Q: What does DFT (LDA) give for the (101) surface plane of tetragonal ZnPd3Mg2 (P4/mmm) (11.4 Å slab) (remark: doubtful: it includes the strain energy of another functional's geometry)?
A: The E_surf is 1.96 J m⁻².

Task: estimate the MACE-MPA-0 (machine-learned potential) result for the (10-10) surface plane of trigonal Sn4Pb2S3Se3 (P-3m1) (7.2 Å slab).
Answer: E_surf 0.24 J m⁻²

Q: What does DFT (PBEsol) give for the (110) surface of ZnSnBi2 (I-42d) (9.1 Å film)?
A: The E_surf is 0.42 J m⁻².

Q: What does PET-OMAD-S (machine-learned potential) give for the (010) surface plane of monoclinic CuBSSe (Cc) (10.8 Å slab)?
A: The E_surf is 0.38 J m⁻².

Task: estimate the DFT (PBEsol) result for the (010) surface plane of monoclinic Sr4O3F2 (C2/m) (3.6 Å slab).
Answer: E_surf 0.78 J m⁻²

Q: What does r2SCAN+rVV10 give for the (001) surface plane of tetragonal Co4HfGe6 (I-42m) (12.8 Å slab) (remark: doubtful: it includes the strain energy of another functional's geometry)?
A: The E_surf is 1.56 J m⁻².

Task: estimate the DFT (r2SCAN) result for the (0001) surface plane of rhombohedral Cu3Si2 (R-3m) (9.8 Å slab).
Answer: E_surf 1.79 J m⁻²

Task: estimate the BEEF-vdW result for the (100) surface plane of tetragonal Sn2Mg2Ba (P4/nmm) (4.9 Å slab) (remark: doubtful: it includes the strain energy of another functional's geometry).
Answer: E_surf 0.65 J m⁻²

Task: estimate the SOGGA result for the (10-10) surface plane of hexagonal V2Ti (P63/mmc) (8.7 Å slab) (remark: doubtful: it includes the strain energy of another functional's geometry).
Answer: E_surf 2.33 J m⁻²

Task: estimate the PET-OMat-S (machine-learned potential) result for the (001) surface plane of orthorhombic CoErSi2 (Cmcm) (3.9 Å slab).
Answer: E_surf 1.48 J m⁻²

Task: estimate the DFT (PBEsol) result for the (11-20) surface plane of trigonal ZnCdMgSe3 (P3m1) (6.2 Å slab).
Answer: E_surf 0.42 J m⁻²

Task: estimate the DFT (r2SCAN) result for the (11-20) surface of CoAuIn (P3m1) (4.4 Å film) (remark: doubtful: it includes the strain energy of another functional's geometry).
Answer: E_surf 0.57 J m⁻²

Task: estimate the hybrid DFT (HSE06) result for the (100) surface of W5Ag (Cmmm) (9.1 Å film) (remark: doubtful: it includes the strain energy of another functional's geometry).
Answer: E_surf 2.90 J m⁻²

Q: What does DFT (PBEsol) give for the (10-10) surface plane of trigonal Pb6Se5Te (P-3m1) (11.3 Å slab)?
A: The E_surf is 0.45 J m⁻².

Task: estimate the DFT (PBEsol) result for the (11-20) surface plane of rhombohedral NbZr3C2N2 (R-3m) (4.8 Å slab).
Answer: E_surf 3.30 J m⁻²

Task: estimate the DFT (PBEsol) result for the (100) surface plane of tetragonal Al4Mo (I4/m) (6.5 Å slab).
Answer: E_surf 1.99 J m⁻²

Task: estimate the DFT (r2SCAN) result for the (100) surface plane of tetragonal ZnMg3O4 (P4/nmm) (6.0 Å slab).
Answer: E_surf 2.20 J m⁻²

Task: estimate the DFT (r2SCAN) result for the (110) surface plane of tetragonal MoW2Ge3Si3 (I4mm) (6.9 Å slab).
Answer: E_surf 2.04 J m⁻²

Q: What does DFT (LDA) give for the (101) surface of V3Cr2Ru (P4/mmm) (5.5 Å film) (remark: doubtful: it includes the strain energy of another functional's geometry)?
A: The E_surf is 3.80 J m⁻².

Task: estimate the rev-vdW-DF2 result for the (100) surface plane of tetragonal RuB (I41md) (8.5 Å slab) (remark: doubtful: it includes the strain energy of another functional's geometry).
Answer: E_surf 3.52 J m⁻²

Task: estimate the MACE-MPA-0 (machine-learned potential) result for the (110) surface of TiIr4Al5 (P4/mmm) (8.3 Å film).
Answer: E_surf 1.82 J m⁻²

Task: estimate the DFT (PBEsol) result for the (010) surface plane of orthorhombic Ni2Co6Fe (Immm) (11.0 Å slab).
Answer: E_surf 2.91 J m⁻²

Q: What does DFT (LDA) give for the (110) surface plane of tetragonal ZnMoNbTi (P4mm) (6.9 Å slab) (remark: doubtful: it includes the strain energy of another functional's geometry)?
A: The E_surf is 2.60 J m⁻².

Q: What does PBEsol+D3(BJ) give for the (100) surface of BaAl2S4 (I422) (15.3 Å film) (remark: doubtful: it includes the strain energy of another functional's geometry)?
A: The E_surf is 0.49 J m⁻².

Q: What does DFT (LDA) give for the (001) surface of Y2Se3 (Fddd) (18.1 Å film) (remark: doubtful: it includes the strain energy of another functional's geometry)?
A: The E_surf is 0.60 J m⁻².

Q: What does BEEF-vdW give for the (100) surface plane of orthorhombic ZnMgO2 (Pna21) (5.7 Å slab) (remark: doubtful: it includes the strain energy of another functional's geometry)?
A: The E_surf is 1.17 J m⁻².

Task: estimate the MS-B86bl result for the (001) surface plane of orthorhombic Sc3SeS2 (Immm) (11.1 Å slab) (remark: doubtful: it includes the strain energy of another functional's geometry).
Answer: E_surf 1.04 J m⁻²

Task: estimate the r2SCAN+SOC result for the (010) surface plane of orthorhombic GaTi2Ge3 (Amm2) (10.9 Å slab) (remark: doubtful: it includes the strain energy of another functional's geometry).
Answer: E_surf 1.84 J m⁻²

Q: What does PET-OMat-S (machine-learned potential) give for the (11-20) surface plane of hexagonal GaZnBa (P63/mmc) (4.4 Å slab)?
A: The E_surf is 0.55 J m⁻².

Q: What does DFT (PBEsol) give for the (110) surface plane of orthorhombic Sr2OTe (Cmcm) (8.1 Å slab)?
A: The E_surf is 0.61 J m⁻².

Q: What does DFT (r2SCAN) give for the (10-10) surface of Pb2CdSe3 (P-3m1) (3.6 Å film)?
A: The E_surf is 0.42 J m⁻².

Q: What does DFT (r2SCAN) give for the (10-11) surface plane of rhombohedral Cr7Nb6 (R-3m) (4.2 Å slab)?
A: The E_surf is 3.00 J m⁻².